UWB4 (Cmmm), +3% biaxial strain in the (001) plane
functional: PET-OMat-S (machine-learned potential)
energy difference ΔE with respect to the unstrained lattice: 22.01 meV atom⁻¹
average in-plane stress (tensile positive): 9.761 GPa